First-principles data

At the DFT-HSE06 level, Ba2SrIn2As2P2 (Cm) shows an excess enthalpy over a mechanical mixture of C2/m Ba<sub>2</sub>SrIn<sub>2</sub>As<sub>4</sub> and C2/m Ba<sub>2</sub>SrIn<sub>2</sub>P<sub>4</sub> of 3.724 meV atom⁻¹.
According to MVS, Ca2HFBrCl (I212121) has an average electron effective mass of 0.68 mₑ.
At the DFT-r2SCAN level, tetragonal BaWO<sub>4</sub> shows a V/N of 16.9 A^3/atom.
According to DFT-r2SCAN, K2AuBr4 (P4/mmm) has a DOS near E<sub>F</sub> (about ±0.4 eV) of 0.312 states/eV per atom.
According to HSE12, the tetragonal CaInAs (100) surface (P4/nmm) (thickness t = 12.5 Å) has a DOS near E<sub>F</sub> (about ±0.2 eV) of 0.235 states/eV per atom.
At the HSE12 level, Ga4As3Sb (Pm) shows a calculated bandgap of 0.79 eV. When GaAs0.75Sb0.25 (alloy, F-43m) is measured, the band gap is 1.08 eV (film, 300 K, photoemission).
According to DD-RSH-CAM, Bi<sub>Se</sub> in orthorhombic AgSe<sub>2</sub>NbO<sub>7</sub> (Cmcm) (1 of 8 replaced) has a calculated E<sub>gap</sub> (HOMO-LUMO) of 2.084 eV, a net spin magnetic moment per cell of 1 μB and a maximum local spin moment of 0.478 μB.
According to DFT-HSE06, the (110) surface of Li-aegirine (LiFeSi<sub>2</sub>O<sub>6</sub>) (C2/c) (thickness t = 12.6 Å) (remark: not the ground state) has an EA of 4.49 eV.
At the DFT-HSE06 level, the trigonal Ga<sub>2</sub>Al<sub>2</sub>P<sub>3</sub>As (11-20) surface (P3m1) (thickness t = 3.9 Å) shows a γ<sub>surf</sub> of 0.64 J/m².
According to r2SCAN+SOC, the (10-10) surface of La3Pt2CuIn3 (P-62m) (13.3 Å film) has an electron work function of 2.77 eV.
At the DFT-PBEsol level, BaSi2 (C2/m) shows a cell parameter a of 12.14 Å, a cell length b of 4.176 Å, a c lattice constant of 7.171 Å, a volumetric mass density of 4.378 g/cc, a mean nearest-neighbor separation of 2.736 Å and an angle β between the conventional lattice vectors a and c of 126.2 °. Measurements on BaSi2 (orthorhombic BaSi2 type, Pnma) find a density of 3.68 g/cm³.
According to DFT-r2SCAN, Ag<sub>Hg</sub> (site 1 of 2) in tetragonal Hg<sub>2</sub>GeSiAs<sub>4</sub> (I-4) (1 of 8 replaced) has a cell parameter a of 5.949 Å, a c lattice constant of 11.11 Å, an avg. dopant–NN distance (4 neighbors) of 2.559 Å and a relative change in volume per atom of -0.832 %.